{"compound": "W migration along the Σ9 (114)[1-10] symmetric tilt GB of bcc Mo", "method": "DFT-PBEsol", "remark": "the same calculation in r2SCAN missed its lab check", "E_seg relative to the most stable bulk Mo site (negative = bound) [eV]": 0.00}